Calculated properties

compound & symmetry & system & functional & remark & result \\
\hline
thermal ALD growth of Ir on Ir(100) with the (η⁵-C5H5)Ir(CO)2 half-cycle followed by the H2 half-cycle & - & doses: 10 Pa for 2 s then 100 Pa for 10 s, with 5 s purges & a mean-field microkinetic model on optB88-vdW//rev-vdW-DF2 (worse than guessing on published processes) & this model missed its lab check; the precursor already loosens a ligand as it lands; the model has no sink for the precursor's carbon, so any that stays limits growth; no sign that the precursor is stable; the window has gaps & upper temperature limit of the ALD window (scanned from 50 to 400 °C) 400 °C \\
CH2CCHC* → CHCCHC* + H* step on a θ-CuAl2(101) slab with mixed Al/Cu termination & - & - & r2SCAN+rVV10//rev-vdW-DF2 & the same calculation in rev-vdW-DF2 missed its lab check; the surface itself rearranges & activation energy from the adsorbed reactant 1.56 eV \\
Si2N2O & Cmc21 & Ni on Si's site, charge 0, spin 2, about C1 symmetry, nucleus: N with 2 Si at 1.75 to 1.76 Å and 1 Ni at 1.90 Å, 1.9 Å from the atom with the most spin & HSE06 & - & isotropic ¹⁴N hfcc 15.2 MHz; dipolar hyperfine coupling T of ¹⁴N (A∥ = A_iso + 2T) 7.92 MHz; ¹⁴N NQCC 3.96 MHz; asymmetry parameter of the electric-field-gradient (EFG) tensor 0.20; Voronoi spin population of the atom 0.855 electrons; s-projected spin magnetization within the atom's PAW sphere 0.030 electrons \\
H-Si(110) surface with each top Si atom singly terminated & - & etch step (*Si)(*SiH)2SiH + H2O(g) + H2O(g) → (*SiH)2SiH(OH) + *SiH + H2O(g) (H2O breaking the Si-Si back bond, with a second H2O as the proton's relay), 1.25 nm² surface cell & RPBE//r2SCAN+rVV10 & r2SCAN+rVV10 missed its lab check on barriers; a higher saddle may lie on the way; a lower path may exist; the saddle covers only a later part of the step; the saddle covers only part of the step & reverse barrier height measured from the adsorbed product state 2.00 eV \\
near-interface Si dangling bond with two C and one N back-bonds at nitrided SiO$_2$ on 4H-SiC(11$\bar{2}$0) & - & 0.6 Å into the 4H-SiC from interface 1, total charge 0, reaction: Si• + H2O → Si-OH + H & LC-ωPBE & one path at one site in one model; the bonds that change differ from those named; the reactants have a lower arrangement; not checked against measurements & formation energy of the initial state from the neutral dangling bond and gas-phase H2O 0.17 eV \\
the second intermediate in the aqueous cleavage of the Ge-N bond of GeF3-NH2 (a cluster model of the oxidised surface of a nitride of Ge) by HCl & - & 3 further explicit waters, etchant at 1 mol/L, its parts already together, associative path; at this point: adduct & ωB97M-V/SMD//B3LYP-D4 & - & Wiberg bond order (WBO) of the germanium–nitrogen bond to the leaving group 0.61; charge of the central Ge in Knizia's intrinsic atomic orbital scheme 1.71 e; IAO atomic charge on the departing N atom -0.76 e; Wiberg bond index of the newly formed Ge–Cl bond 0.87 \\
otherwise clean InSb(110) surface & - & reaction PH3(g) + Cl* → PH2* + HCl(g) (exchange with a surface group; the molecule's H atom bonds to the surface group's Cl atom, and the rest of the molecule stays on the surface) at a surface In atom, Sb-H at a neighbouring site, 1.80 nm² periodic surface cell & HSE06-D3(BJ)//r2SCAN+rVV10 & not checked against measurements & adsorption energy before reaction, E(adsorbed) − E(separated) -0.98 eV; reaction energy ΔE, separated reactants → separated products 0.89 eV; reaction energy from separated reactants to separated products, best site found 0.65 eV; energy change from separated reactants to products still adsorbed on the surface 0.30 eV; ΔE_des of the gaseous product 0.59 eV \\
Li-doped polar orthorhombic Hf0.5Zr0.5O2 (Pca2₁) with Li on 6.25% of cation sites and charge-compensating vacancies on 4.69% of O sites & - & 0 GPa, Hf15Zr15Li2O61 quasirandom supercell, single configuration, single domain, 1-axis on the long axis, 3-axis on the polarization vector as defined from cubic fluorite & r2SCAN+rVV10 & not checked against measurements; the polar phase is strongly distorted & C11 249 GPa; C22 380 GPa; C33 387 GPa; C23 129 GPa; C13 80 GPa; C12 127 GPa \\
monoclinic HfO2 & P21/c & Br on O's site, charge +2, spin 1/2, on the O site with 3 Hf at a mean 2.08 Å, about C1 symmetry, nucleus: Hf with 7 O at 2.06 to 2.31 Å and 1 Br at 2.86 Å, 2.17 Å from the atom with the most spin & r2SCAN on HSE06 geometries & this charge is never the stable one & Voronoi spin population of the atom -0.007 electrons \\
niobium arsenide & I41md & freestanding (100) thin film (t = 0.69 nm), slab of 4 atomic layers, ordered F adlayer (2.4 atoms/nm²) on the top surface, 300 K, transport along [010] & PBEsol on rescaled r2SCAN geometries & not checked against measurements; a slightly lower magnetic state may exist & ballistic conductance per unit width G/W 3.16 G₀/nm; specific ballistic conductance G_b/A 0.356 ×10¹⁵ S/m²; area-normalized ballistic conductance relative to bulk 6.56; σ/σ_bulk in the constant relaxation time approximation with τ = τ_bulk 2.93 \\
gallium nitride & P63mc & nitrogen recoil atom, wurtzite phase, primary knock-on atom with 4 Ga nearest neighbors, 192-atom simulation cell, T = 0 K, initial velocity along [-1 0.57 0.43 0.55], 33° from the vector to a nearest neighbor, aimed 1.1 Å wide of the Ga atom 1.6 Å ahead, one 17.2 eV recoil event & r2SCAN molecular dynamics & - & displacement of the primary knock-on atom from its lattice site at 2.92 fs 0.44 Å; displacement of the primary knock-on atom from its lattice site at 3.66 fs 0.54 Å; displacement of the primary knock-on atom from its lattice site at 5.16 fs 0.74 Å; displacement of the primary knock-on atom from its lattice site at 7.64 fs 0.98 Å; displacement of the primary knock-on atom from its lattice site at 11.81 fs 1.30 Å; displacement of the primary knock-on atom from its lattice site at 17.48 fs 1.70 Å \\
zinc-blende aluminum antimonide & - & Sb-site O, charge state +1, O relaxed off-center & PBEsol & - & interatomic distance from O to each of its 2 nearest Al among the neighbours of O and of its original site 1.75 Å; O–Al bond-stretching force constant k (2 closest Al among the neighbours of O and of its original site) 16.1 eV/Å²; O–Al distance (3rd to 4th nearest Al among the neighbors of O and of its initial site) 3.80 Å; radial force constant for the 3rd to 4th shortest O–Al contacts (counting Al atoms neighbouring O or its unrelaxed site) -0.5 eV/Å² \\
α-cristobalite SiO2(101) surface with 4.9 Cl atoms per nm² & - & Al atom (in C2H6Al; bonded to 2 C, and to Cl of the surface) of reacted AlMe3 (split into C2H6AlCl (with Cl from the slab, with no bond to the surface) and CH3 (on Si)), adsorbed at an areal density of 0.61/nm² & r2SCAN ΔSCF on r2SCAN+rVV10 geometries & its lab check passed, but had no case like this; its calibration, in a metal, may not carry over; other products may be lower & BE(Al 2p3/2) relative to E_vac of the surface prior to adsorption (single-line experimental calibration) 79.37 eV \\
amorphous oxide of Ga and Zn in the atomic ratio 1:5 & - & Zn atom (bonded to 4 O; 3.97 Å from the defect) (the higher in coupling of 2 such) at an O vacancy (charge 0; the missing O was bonded to 1 Ga and 3 Zn; nearest metals Zn at 1.4 Å, Zn at 1.8 Å, Zn at 1.9 Å, Ga at 3.0 Å and Zn at 3.4 Å) & r2SCAN & such values missed their lab check; a learned potential made the glass; includes a lasting rearrangement of the glass & ⁶⁷Zn quadrupolar coupling constant C_Q -11.5 MHz; EFG tensor asymmetry 0.75 \\
InAl3As4 & P-43m & C on Al's site, an ordered alloy & HSE06 & this method missed its lab check on levels & ZPL (h⁺ capture at q = 0) 1.38 eV; reorganization energy for hole capture by the q = 0 defect 0.19 eV; mean phonon energy ħω for hole capture at q = 0 31 meV; lower bound on the HR factor for hole capture at charge 0 6.2; classical activation energy for non-radiative capture of a hole by the defect with charge 0 1.82 eV; E_em (radiative h⁺ capture, initial charge 0) 1.18 eV \\
amorphous oxide of In and Ga in the atomic ratio 1:5 & - & O atom (bonded to 3 Ga at 1.85 to 1.87 Å), defect-free, melt-quenched sample 5 & LAK on r2SCAN geometries & such values missed their lab check; a learned potential made the glass & ¹⁷O quadrupolar coupling constant C_Q 5.66 MHz \\
Pca21 HfO2 with Se replacing 3.12% of the anions & - & no applied stress, Hf32O62Se2 supercell, polarity inversion in 32 f.u. via the lowest-energy unconstrained route found & HSE06 on r2SCAN+rVV10 geometries & not checked against measurements; the path passes a structure below both polar states & transition-state energy for polarization switching, relative to the initial polar state 30.6 meV per formula unit \\
aqueous [Sn(C2H4NO2)2(OH)2] & - & distorted octahedral, singlet, ligand bound by 2 amine N and 2 carboxyl O; ligand, in any protonation state: glycinate & B3LYP-D4/C-PCM with no outer waters & - & r(O–H) for the most positive H 0.970 Å; ZPE 439.5 kJ mol⁻¹; CN(Sn) 6 \\
gaseous Sr(C5Me5)2 & - & name: bis(pentamethylcyclopentadienyl)strontium & binary-encounter-Bethe (BEB) theory on Hartree-Fock orbitals with an ωB97M-V threshold & this method missed its lab check & maximum total electron-impact ionization cross section 52.3 Å² \\
4H-silicon carbide & P63mc & Si-site Ru, 4H polytype, charge +1, spin 1/2, on the hexagonal site of Si, about C1 symmetry, nucleus: Si with 4 C at 1.87 to 1.90 Å, 3.11 Å from the atom with the most spin & DD-PBE0 on HSE06 geometries & sensitive to the k-mesh; rough, as it's sensitive to the k-mesh; the isotropic part lacks core polarization & isotropic part of the ²⁹Si hyperfine tensor -16.6 MHz; anisotropic ²⁹Si hyperfine constant b (A∥ = a + 2b) -2.54 MHz \\
MoI4···SiHCl3 precursor complex on the gas-phase silylation pathway to Mo(SiCl3)I3 + HI & - & in the S = 1 spin state & PBE0-D3(BJ)//ωB97X-D3(BJ) & not checked against measurements & H − H(separated reactants) at 298 K -14.5 kJ mol⁻¹ \\
gas-phase oxidative addition Ru(PhEt) + HF → RuH(PhEt)F & - & PhEt: ethylbenzene & PW6B95-D3(BJ)//ωB97X-D3(BJ) (ωB97X-V for some structures) & the same calculation in ωB97M-V missed its lab check on activation energies & activation enthalpy at 298 K relative to the separated reactants on the triplet surface 29.8 kJ mol⁻¹ \\
bare Pt(111) slab & - & surface Pt atom (bonded to 9 Pt, and to Cl of the adsorbate; 0.1 Å above the adsorbate-free surface's top heavy atom; one of 2 alike) beside intact adsorbed HfCl4, adsorbed at an areal density of 0.94/nm² & r2SCAN ΔSCF on r2SCAN+rVV10 geometries & its lab check passed, but had no case like this & BE(Pt 4f7/2) relative to the Fermi edge with single-line experimental calibration 71.09 eV; Pt 4f7/2 core-level shift with respect to the substrate line 0.03 eV; Pt 4f7/2 core-level shift excluding final-state screening, relative to the same line of the substrate -0.03 eV; core-hole screening contribution to the Pt 4f7/2 BE shift relative to the substrate signal 0.06 eV \\
O vacancy in the vicinity of the a-SiO2/a-ZrO2 interface & - & z = 0.6 Å into a-ZrO2 (z = 0 at interface 2), bonding neighbors: 1 Si, 2 Zr & r2SCAN & one site in one model; a metastable level in HSE06; a nearby site is lower; a lower state of another sort isn't counted; includes a wider rearrangement of the stack; the same calculation in HSE06 missed its lab check & trap energy E_T − E_V for the +1/0 transition, with respect to the a-ZrO2 valence band 1.86 eV \\
bare Rh(111) slab & - & C atom (bonded to 3 H and O; one of 4 alike) of intact adsorbed Ti(OMe)4, adsorbed at an areal density of 1.01/nm² & r2SCAN ΔSCF on r2SCAN+rVV10 geometries & not checked against measurements & core-level C 1s binding-energy shift (relative to C bonded to 3 H and O in gaseous Ti(OMe)4, after adding the adsorbate-free surface's work function) -1.35 eV; initial-state part of the C 1s shift (relative to C bonded to 3 H and O in gaseous Ti(OMe)4, after adding the adsorbate-free surface's work function) 0.92 eV; final-state (screening) part of the C 1s shift (relative to C bonded to 3 H and O in gaseous Ti(OMe)4, after adding the adsorbate-free surface's work function) -2.27 eV \\
the Si adatom on Mo/Si-terminated C11b MoSi2(103) & - & ideal cut & PBEsol & the same calculation in r2SCAN missed its lab check on pure metals' adatoms; this ideal face wouldn't be stable in equilibrium & migration energy along [010] 0.56 eV; migration barrier along [010] relative to the lowest metastable state on the path 0.33 eV; activation energy for migration across [010] 0.97 eV \\
gas-phase dissociative ionization e⁻ + CoF(iPr-amd) → CoF⁺ + iPr-amd + 2 e⁻ & - & iPr-amd: N,N'-diisopropylacetamidinato & B2GP-PLYP-D3(BJ)//ωB97X-D3(BJ) & not checked against measurements & thermochemical threshold at 0 K 12.88 eV \\
bare wurtzite ZnO(10-10) & - & reaction AlCl3 → AlCl2* + Cl* (dissociative adsorption), 1.34 nm² cell & transition-state theory on rev-vdW-DF2//r2SCAN+rVV10 & r2SCAN+rVV10 missed its lab check on barriers & log10(k_f/s⁻¹) at 100 °C starting from the adsorbed pre-reaction complex 9.3; log10(k_f/s⁻¹) at 200 °C starting from the adsorbed pre-reaction complex 10.1; log10(k_f/s⁻¹) at 300 °C starting from the adsorbed pre-reaction complex 10.6; log10(k_f/s⁻¹) at 400 °C starting from the adsorbed pre-reaction complex 10.9 \\
bare Al(111) slab & - & Cl atom (bonded to Ta, and to Al of the surface; Cl-Ta 2.50 Å, Cl-surface Al 2.32 Å; one of 2 alike) of intact adsorbed TaCl5, adsorbed at an areal density of 0.91/nm² & PBEsol ΔSCF on r2SCAN+rVV10 geometries & not checked against measurements & ΔE_B(Cl 2p3/2) + Φ(adsorbate-free surface), relative to the average over 5 Cl bonded to Ta in gaseous TaCl5 -2.75 eV \\
bare RuAl(110) & - & etch step CF4(g) → CF3 (on 2 Ru) + F (on 1 Al and 1 Ru) (CF4 breaking its C-F bond), 1.00 nm² cell & RPBE//r2SCAN+rVV10 & not checked against measurements; its electronic state is in doubt; r2SCAN+rVV10's magnetism here may be an artefact & activation barrier relative to the adsorbed state 1.55 eV; ΔE_TS (relative to the separated reactants) 1.71 eV; transition-state energy relative to the final state, E_TS − E_FS 2.02 eV; effective activation energy E_a,eff (largest uphill climb from any state to a later one) 1.71 eV \\
reaction Ni(dmap)2* → Ni(dmap)* + dmap* on Ni/Si-terminated NiSi(111) precovered with 1.3 dmap per nm² & - & 1.54 nm² cell, dmap: 1-dimethylamino-2-propoxide & rev-vdW-DF2 & this method missed its lab check on clean surfaces' barriers; an earlier saddle may be higher & activation energy from the adsorbed reactant 0.43 eV; E_TS − E(gas-phase reactant) -3.85 eV; difference in gas-referenced transition-state energy between the covered and clean surfaces (covered − clean) 0.59 eV \\
zinc-blende gallium arsenide & F-43m & complex of As on the Ga site and Ga on the As site, charge -1, spin 1/2, about C3v symmetry, nucleus: As with 4 Ga at 2.45 to 2.46 Å, 3.93 Å from the atom with the most spin, mean of 6 alike & HSE06 & this charge is never the stable one & Voronoi spin population of the atom 0.014 electrons; s-projected spin magnetization within the atom's PAW sphere 0.003 electrons; p contribution to the site's PAW-sphere spin magnetisation 0.004 electrons \\